{"formula": "Zr₄GeP₇", "sg": "Pm", "xc": "PET-MAD-S 1.6 (machine-learned potential)", "volume [Å³ per atom]": 17.1}
{"formula": "ZrSnS₄ (zirconium tin sulfide)", "case": "two-dimensional crystal, +0.8% in-plane uniaxial strain perpendicular to the shortest lattice vector", "xc": "HSE06@PBE", "calculated smallest direct gap [eV]": 1.821}